DFT (r2SCAN) run on V diffusion in bulk hcp Ru (remark: this method missed its lab check) finished: energy of substitutional V relative to the lowest-energy V configuration there = 0.00 eV, energy of the V–vacancy complex on Ru sites above the most stable V configuration there = 2.81 eV
PBEsol on r2SCAN+rVV10 geometries run on a free-standing (001) film of 6 cation layers cut from tetragonal (P42/nmc) HfO2, indexed on a 3.6 × 3.6 × 5.2 Å cell, with 1 × (O added as a peroxide) on each face per 25 Å² cell (remark: not checked against measurements; the bare film is only metastable; it may have no barrier to the lower form; only metastable) finished: surface peroxide formation energy E_f per extra O atom (bare slab reference, O2 reservoir, negative if favorable) = -0.064 eV
HSE06-D3(BJ)//r2SCAN+rVV10 run on α-cristobalite SiO2(101) with 4.9 NH2 per nm², etch step (*O)SiF3 + HF(g) + HF(g) → *OH + HF(g) + SiF4(g) (HF breaking the last Si-O back bond, with a second HF as the proton's relay; once the site has reacted with 2 HF), 1.63 nm² cell (remark: not checked against measurements; a proton is already shared or passed in the adsorbed state; other bonds change too; the surface is metastable, as it has a lower form) finished: total adsorption energy of the two co-adsorbed reactants (negative for exothermic adsorption) = -1.47 eV
scalar-relativistic CCSD(T) run on isolated neutral Re–Tl atom pair, head-on impact, CM-frame energies, lowest electronic state obtained (remark: not checked against measurements; lacks spin-orbit coupling, which matters here; less sure, as one determinant describes the pair poorly) finished: closest-approach distance at 1 eV = 2.271 Å, closest-approach distance at 3 eV = 2.105 Å
DFT (r2SCAN) run on amorphous multicomponent oxide with In, Ga and Zn cations in a mole ratio of 2:3:1, In atom (neighbours O at 2.03, 2.07, 2.09, 2.16 and 2.49 Å; nearest metal Zn at 3.09 Å; 4.51 Å from the defect) at an O vacancy holding one H (charge 0; as H on metal; the missing O was bonded to 2 In and 2 Ga; nearest metals Ga at 2.0 Å, In at 2.1 Å, Ga at 2.2 Å, In at 2.2 Å and Zn at 3.4 Å) (remark: not checked against measurements; a learned potential made the glass; it may ionize in a larger cell; this method's Ga and In couplings were 30 to 70% too small in two measured radicals; the isotropic part lacks core polarization; this form is never the stable one in HSE06) finished: ¹¹⁵In hyperfine tensor average (A_xx + A_yy + A_zz)/3 = 299 MHz, ¹¹⁵In hyperfine coupling tensor principal component (smallest in magnitude) = 295 MHz, middle eigenvalue of the In-115 hyperfine matrix (ordered by magnitude) = 296 MHz, principal value of A(¹¹⁵In) with the largest magnitude = 307 MHz
RPBE//rev-vdW-DF2 run on reaction Ni(tmeda)Cl2* → NiCl2* + tmeda* on Ni/Si-terminated NiSi(010) (axes b < a < c), tmeda: tetramethylethylenediamine (remark: the surface itself rearranges; may be bound too weakly, as this method favours another spin; it probably has a faster way to split; may include a sideways shift of the top layer, which this method favours; further bonds break past the saddle) finished: E_TS − E_IS, with the adsorbed reactant as initial state = 0.13 eV
ωB97M-V/C-PCM//B3LYP-D4 run on Si–N bond rupture upon HF attack on the silicon nitride model compound SiF3-N(SiH3)2 in aqueous media, 1 M etchant, 6 more waters treated explicitly, associative channel, distinct from the lowest-lying path found (remark: this method missed its lab check; rough, as a constrained structure stands in for a saddle; ωB97M-V's Si-N barriers are far below those from measured etch rates) finished: activation free energy at 25 °C (largest rise from the reactants or any earlier minimum) = 36.0 kJ mol⁻¹
HISS run on substitutional P on the Si site with added H near the SiO2/Si(001) interface, located in Si, interface 1 at a distance of 3.7 Å (remark: one site in one model; its depth differs with its charge; not checked against measurements) finished: H binding energy with respect to the isolated atom, Fermi energy at the valence-band edge of Si (positive if binding is favourable) = 1.36 eV
r2SCAN on HSE06 geometries run on alpha-Al2O3, Zr_Al-Si_Al, charge +1, spin 1/2, about C1 symmetry, nucleus: O with 1 Si at 1.69 Å, 2 Al at 1.90 to 2.17 Å and 1 Zr at 2.09 Å, 2.09 Å from the atom with the most spin (remark: this charge is never the stable one; in a test radical the isotropic part was over 25% off the all-electron value) finished: ¹⁷O Fermi contact term = -25.4 MHz, anisotropic ¹⁷O hyperfine coupling constant b (A∥ = a + 2b) = -5.91 MHz
r2SCAN on r2SCAN+rVV10 geometries run on AlN(10-10), with one F on each top Al and one H on each top N, Mo atom (bonded to 2 O and 2 Cl, and to 2 F of the surface) of intact adsorbed MoO2Cl2, coverage 1.08 per nm² finished: Bader charge on Mo in the ground state = 2.51 e, Bader charge of Mo with the core hole (hole charge included) = 2.26 e, screening electrons gained by the adsorbate with the core hole (Bader count, which overstates charge transfer) = 0.13
r2SCAN on r2SCAN+rVV10 geometries run on bare (010)-oriented β-Ga2O3 surface, Cl atom (in BCl2; bonded to B, and to Ga of the surface) of reacted BCl3 (split into BCl2 (on Ga and O) and Cl (on Ga)), θ = 0.73 nm⁻² (remark: the surface is metastable, as it has a lower form; other products may be lower) finished: Bader charge on Cl in the ground state = -0.62 e, Bader charge of Cl with the core hole (hole charge included) = 0.06 e, screening electrons gained by the adsorbate with the core hole (Bader count, which overstates charge transfer) = 0.26
HSE06 ΔSCF on r2SCAN+rVV10 geometries run on β-Si3N4 (0001) facet functionalized with NH2 at 6.0/nm² and NH at 6.0/nm², surface N atom (bonded to 2 H and 2 Si; donating 2 H bonds to N; 1.4 Å below the adsorbate-free surface's top heavy atom) beside the adsorbed product of the step N-WCl4* + N2H4 → N-WCl3(NHNH2)* + HCl (earlier: WCl5 binds at N-H and loses Cl as HCl), θ = 0.67 nm⁻² (remark: its lab check passed, but had no case like this; the product may have lower forms) finished: binding energy E_b of the nitrogen 1s level with respect to the vacuum level of the surface without adsorbates (calibrated to one measured line) = 402.92 eV, N 1s core-level shift with respect to the substrate line = 2.48 eV
r2SCAN+rVV10//rev-vdW-DF2 run on Al(CH3CH(CH2)CH3) adsorbed on Al/Cu-terminated θ-CuAl2(101) (remark: the same calculation in rev-vdW-DF2 missed its lab check) finished: formation energy relative to Al(s), CH4(g) and H2(g) = 2.17 eV
DFT (r2SCAN) run on amorphous In-Ga-Zn oxide (In:Ga:Zn = 1:4:1), Zn atom (bonded to 4 O; 3.46 Å from the defect) at an O vacancy (charge 0; the missing O was bonded to 3 Ga; nearest metals Ga at 1.5 Å, Ga at 1.6 Å, Ga at 2.6 Å, Ga at 3.5 Å and Zn at 3.5 Å) (remark: not checked against measurements; a learned potential made the glass; with the core hole its sign may differ) finished: Zn 1s XPS binding energy shift (initial-state approximation) referenced to the mean of all Zn sites in the defect-free film = 0.78 eV, Zn 1s BE shift (initial state only, same atom, defective minus pristine) = 0.07 eV
harmonic transition-state theory on rev-vdW-DF2 run on dissociation step *Al(CH3)3 → *Al(CH3)2 + *CH3 on Cl/Rh(211) with 5.6 Cl atoms per nm² already on the surface, lateral cell area: 1.07 nm² (remark: this method missed its lab check on clean surfaces' barriers; a bond is so stretched that an adsorbate may be little more than its pieces; an adsorbed state may be short-lived; it may split as it lands; the saddle has no imaginary mode on a rigid slab; the layer rearranges into a higher form than its reference, and a lower one may exist; may be too fast, as any rise to the separated fragments isn't counted) finished: log₁₀ of the forward rate constant k_f (s⁻¹) at 200 °C = 12.0, log₁₀ of the forward rate constant k_f (s⁻¹) at 300 °C = 12.1, log₁₀ of the forward rate constant k_f (s⁻¹) at 400 °C = 12.2
B3LYP-D4/C-PCM run on third transition state in the aqueous cleavage of the Zr-O bond of Zr(OH)3-OZr(OH)3 (a cluster model of ZrO2) by oxalic acid, 3 further explicit waters, etchant at 1 mol/L, a path on which the metal first binds the new group; at this point: Zr-O breaks finished: distance between the central Zr and the leaving O = 3.176 Å, magnitude of the imaginary vibrational frequency = 116 cm-1
PBEsol ΔSCF on r2SCAN+rVV10 geometries run on 2×1-reconstructed Si(100) slab with both atoms of every dimer singly F-terminated, surface Si atom (bonded to F and 2 Si, and to C of the adsorbate; 1.4 Å below the adsorbate-free surface's top heavy atom) beside reacted HCOOH (inserted into a surface Si-Si bond), θ = 0.85 nm⁻² (remark: other products may be lower) finished: binding energy E_b of the silicon 2p3/2 level with respect to the vacuum level of the surface without adsorbates (calibrated to one measured line) = 106.88 eV, Si 2p3/2 core-level shift with respect to the substrate line = 1.25 eV
r2SCAN+rVV10 run on a-InGaZnO4 (6.9 OH/nm²), band of the bend of OH bonded to Ga (mixed with the bend of OH bonded to two Zn; the higher in wavenumber of 2 such; one mode per cell) at the reacting site after the step O-H* + AlMe3 → O-AlMe2* + CH4, A_cell = 1.2 nm² (remark: such values missed their lab check in r2SCAN+rVV10; one small patch, and a learned potential made the glass; the product may have lower forms) finished: harm. freq. = 933 cm-1, ω_harm (D in place of H) = 690 cm-1
DFT (r2SCAN) run on amorphous Ga-Zn oxide (Ga:Zn = 1:1), Ga atom (neighbours O at 1.83, 1.85, 1.93, 1.99 and 2.18 Å; nearest metal Zn at 2.94 Å; 4.87 Å from the defect) at an O vacancy holding one H (charge 0; as H on metal; the missing O was bonded to 3 Ga; nearest metals Ga at 1.9 Å, Ga at 2.0 Å, Ga at 2.4 Å, Zn at 2.9 Å and Zn at 3.4 Å) (remark: a learned potential made the glass; it may ionize in a larger cell; this form is never the stable one in HSE06) finished: s-like net spin within the atom's PAW radius = 0.004 electrons, on-site p spin magnetisation within the PAW radius = 0.001 electrons, d-projected spin population within the atomic PAW sphere = 0.000 electrons
DFT (r2SCAN) run on TaAs (space group No. 109), isolated 1.17 nm thick (001) slab, asymmetric slab of 8 atomic layers, ordered H adlayer (8.4 atoms/nm²) on the Ta-terminated top surface, 300 K, transport along the lower-conductivity in-plane <100> direction (remark: not checked against measurements; for the clean film: a lower magnetic state may have been missed; for the clean film: magnetic here, unlike the bulk, perhaps spuriously) finished: fraction of the adsorbate-free film's ballistic conductance along the same lattice direction = 1.21
r2SCAN on HSE06 geometries run on monoclinic ZrO2 (space group No. 14), Nb_Zr-La_Zr, charge +1, spin 1/2, about C1 symmetry, nucleus: Zr with 7 O at 2.03 to 2.32 Å, 2.23 Å from the atom with the most spin (remark: a lower, rearranged state exists; the isotropic part is numerically unsure by about 3 MHz; the isotropic part lacks core polarization; in a test radical the isotropic part was over 25% off the all-electron value) finished: isotropic ⁹¹Zr HFCC = -3.41 MHz
PBEsol + Landauer transport run on Mo substituting for Ni at the Σ3 (111)[1-10] symmetric tilt grain boundary in CsCl-type NiAl, 3.52 at/nm² of solute (remark: the same calculation in r2SCAN missed its lab check on pure metals' clean boundaries; may not be converged) finished: impurity-induced excess boundary resistance (resistance × area) = 0.383 fΩ m², resistance-area product = 1.06 fΩ m², average reflection probability R = 53.5 %, area-normalised Landauer conductance, G/A = 0.5040 ×10¹⁵ S/m²
DFT (PBEsol) run on Cu (space group No. 225), foreign Co atom on the (111) crystal face, stepped (557) surface, unreconstructed, close-packed {100}-faceted steps, 12.4 Å terraces, atomic Co adsorbed at hcp terrace sites 7.6 Å apart parallel to the step finished: perpendicular distance d_⊥ above the bulk-terminated terrace = 1.73 Å, nearest Co–Cu separation = 2.32 Å
DD-PBE0 on HSE06 geometries run on BN (space group No. 216), V_N-C_N, charge -1, spin 1/2, about Cs symmetry, nucleus: B with 3 N at 1.53 to 1.60 Å, with the most spin (remark: the sign means little, as η is near 1) finished: boron-11 quadrupole coupling constant (QCC) = 0.39 MHz